Pd₆NiAg [P4/mmm, No. 123], neutral antisite Ni on the Pd sublattice (Ni_Pd) (next to 2 Ag, 2 Ni and 8 Pd), calculated in a cell of 32 atoms by r2SCAN meta-GGA → near-Fermi-level density of states (DOS, window half-width ≈ 0.4 eV) 1.031 states/eV per atom, spin polarization near the Fermi level -44.35 %, net μ_spin per cell 11.09 μ_B, max. atomic spin moment m_s 1.052 μ_B
VNbO4 [C2/c], (010) surface, 10.0 Å film by HSE06 hybrid DFT → surface energy 0.1 J/m2
3R-copper aluminum oxide, substitutional Se impurity at the Al site (Se_Al), on 1 of 7 sublattice sites by r2SCAN meta-GGA → net μ_spin per cell 1 μ_B, max. atomic spin moment m_s 0.361 μ_B
Cu₂Ge₃O₈(100) slab [C2/m, No. 12], t_film = 9.6 Å by HSE06 hybrid DFT (remark: not the ground state) → net magnetization 0.2 μ_B/atom
Y₂CI₂ [P3̄m1, No. 164], neutral I vacancy (V_I), pure-element reservoirs, 45-atom supercell by PET-OMat-S+D3(BJ) (machine-learned potential) → formation energy 2.6 eV
MgZn2SSe2 [Cm], Te substituting for Se (site 3 of 4), 1 in 8 by GW (G0W0@r²SCAN) → calculated largest energy gap near the Fermi level 2.930 eV, calculated HOMO-LUMO energy gap ΔE_HL 2.930 eV
TiPt₃Se₈ [P3̄m1, No. 164] by r²SCAN+D3(BJ) → unit-cell edge length a 3.687 Å, lattice parameter c 21.89 Å
CaIrPtSi₂ [P4/nmm, No. 129], neutral antisite Pt on the Ir sublattice (Pt_Ir), calculated in a cell of 30 atoms by GGA-PBEsol → near-Fermi-level density of states (DOS, window half-width ≈ 0.4 eV) 0.352 states/eV per atom
Al₂BAs₃(010) slab [Imm2, No. 44], t_film = 11.4 Å by PBEsol+D3(BJ) → VBM depth below vacuum 4.6 eV
B2 CoGa [Pm-3m] by PBEsol+DMFT → long-time d-shell moment in the paramagnet (maximum over sites) 0.201 μ_B, largest instantaneous d-electron local moment 1.370 μ_B
Mg3Y3PdGa2 [P31m], neutral Mg-on-Ga antisite, 27-atom cell, from the pure elements by r2SCAN meta-GGA → formation energy 2.0 eV
NbW₂AlN₄ [P3m1, No. 156] by PET-OMat-S (machine-learned potential) (remark: without LO-TO splitting) → maximum zone-center phonon frequency (no LO-TO splitting) 807 cm^-1
Rh₂NiGe(110) slab [Fm3̄m, No. 225], t_film = 4.2 Å by r2SCAN meta-GGA (remark: doubtful) → spin polarization near the Fermi level -50.26 %
HfTa₂NbC₄ [Pmm2, No. 25], neutral Nb vacancy (V_Nb), calculated in a cell of 32 atoms by r2SCAN meta-GGA → mean outward relaxation of the nearest neighbours around the defect 0.053 Å, largest host-atom relaxation distance 0.085 Å
Na2MgSnSe4 [I-4], (100) surface, 13.8 Å film by GGA-PBEsol → VBM depth below vacuum 5.8 eV
Ca₄RhAu₃(101̄0) slab [R3̄m, No. 166], t_film = 7.2 Å by r2SCAN meta-GGA → average nearest-neighbor distance ⟨d_NN⟩ 2.917 Å, film thickness (nucleus to nucleus) 5.871 Å, shortest interatomic distance d_min 2.702 Å